At the GFN1-xTB (tight binding) level, GeSi (P6̄m2) (+1% strain applied along the [112̄0] axis) shows a lowest zone-centre optic mode frequency (negative when imaginary) of 62.61 1/cm.
At the DFT-PBEsol level, In3AlSb3As (Pmmm) (+1.6% uniaxial strain along [100], other dimensions held) shows an electronic density of states near the Fermi level (within about 0.2 eV) of 0.544 states/eV per atom.
At the DFT-PBEsol level, MgSe₂Zn (Cm) shows a mean bond length between the Se site and its 4 nearest neighbours of 2.508 Å.
At the EAM (force field) level, AlCuNi (Cm) (+2.4% strain applied along the [001] axis) (remark: doubtful: it relaxed to a cell whose proportions differ from the given one's by over 8%) shows a volume of 13.3 A^3/atom.
At the DFT-PBEsol level, InAl7N8 (Cm) shows a mean bond length between the In site and its 4 nearest neighbours of 2.102 Å.
According to DFT-PBEsol, SnSi3 (R3m) (-1.5% uniaxial strain along [0001]) has a strain energy of 2.359 meV/atom and a tension-positive uniaxial stress of -2.155 GPa.
At the DFT-PBE level, ferroelectric LiO₃Ta (R3c) (+2.4% isotropic strain within the (0001) plane) (remark: without LO-TO splitting) shows a top zone-centre optical mode of 879 1/cm.
According to DFT-PBE, KHAs2O6 (P21/c) (+1.2% biaxial strain in the (100) plane) has a maximum first-shell bond length around oxygen of 1.938 Å and an out-of-plane strain ε⊥ for the (100) orientation of -1.224 %.
At the TPSS level, KYHf2O6 (P4/mmm) (remark: doubtful: it includes the strain energy of another functional's geometry) shows an E_form of -3.25 eV atom⁻¹.
According to SevenNet-l3i5 (machine-learned potential), NiPd₂PtSi₄ (Pm) (+1.5% isotropic strain within the (001) plane) has a strain energy of 2.991 meV/atom and a mean biaxial stress (tension positive) of 2.185 GPa.
At the r2SCAN+rVV10 level, In₃Te₄ (R3̄m) shows a calculated Eg of 0.00 eV.
According to DFT-r2SCAN, C₂SiTi (R3m) (+1% isotropic strain within the (0001) plane) has a static dielectric constant ε0 of 18.0.
According to rev-vdW-DF2, GeIn (P6₃/mmc) (remark: doubtful: it includes the strain energy of another functional's geometry) has an E_form of 0.22 eV atom⁻¹.
At the DFT (LDA) level, GaGeSbSe₄ (I4̄m2) (at 3 GPa) shows a volume of 21.8 A^3/atom.
According to DFT-PBEsol, B32 NaTl (remark: without LO-TO splitting) has a top zone-centre optical mode of 171 1/cm.
According to DFT (LDA), Al₄GaIn₂P₇ (Imm2) (+1% isotropic strain within the (001) plane) has an effective mass of electrons of 0.40 m_e.